First-principles data

GaSb(110) with a ZrIr$_{3}$ overlayer / DFT (r2SCAN) / specific interfacial energy: 0.58 J/m²
CuAl2 on β-Ga2O3(010) / DFT (r2SCAN) / specific interfacial energy: -1.53 J/m²
AlGaN$_{2}$(0001) with a Ni$_{2}$B overlayer / DFT (r2SCAN) / specific interfacial energy: 2.02 J/m²
ZrSi2 on Si(001), with segregated O / DFT (r2SCAN) / specific interfacial energy: 0.10 J/m²
SiGe(110) with a Nb$_{4}$N$_{5}$ overlayer / DFT (r2SCAN) / specific interfacial energy: 1.63 J/m²
In$_{2}$AsP(001) with a Sm overlayer / DFT (r2SCAN) / specific interfacial energy: -3.53 J/m²
InAlAs$_{2}$(110) with a K overlayer / DFT (r2SCAN) / specific interfacial energy: -0.27 J/m²
InGaAs$_{2}$(110) with a CoGa$_{3}$ overlayer / DFT (r2SCAN) / specific interfacial energy: 0.91 J/m²
AlN(0001) with a Ta$_{2}$AlC overlayer / DFT (r2SCAN) / specific interfacial energy: 1.17 J/m²
Er3Si5 on Ge(001) / DFT (r2SCAN) / specific interfacial energy: 0.11 J/m²
InP(110) with a LaTe overlayer / DFT (r2SCAN) / specific interfacial energy: 0.10 J/m²
4H-SiC(0001) with a NbS overlayer / DFT (r2SCAN) / specific interfacial energy: 1.63 J/m²